Formula; Space group; Theory; Remark; Result
rhombohedral TiSn(BO3)2; No. 148; r2SCAN; has imaginary modes; "maximum imaginary frequency in the phonon spectrum (given as negative) -88 cm⁻¹; highest phonon frequency ω_max 1358 cm⁻¹; highest LO phonon frequency at Γ 1351 cm⁻¹"
tetragonal SrCaFeO4; No. 107; r²SCAN+U; has imaginary modes; maximum imaginary frequency in the phonon spectrum (given as negative) -329 cm⁻¹